* Mn<sub>3</sub>Pd<sub>2</sub>Pt<sub>3</sub> in Cmmm: r2SCAN principal component of the electric field gradient at the palladium site 4.75 ×10²¹ V/m², η of the EFG at Pd 0.75, Pd quadrupolar coupling magnitude 75.9 MHz, highest zero-field quadrupole resonance frequency of the Pd nuclei 20.9 MHz